Simulation summary

compound & symmetry & functional & calculated band gap [eV] \\
\hline
K₂TlTaSe₄ & #121 & B3PW91 & 3.4 \\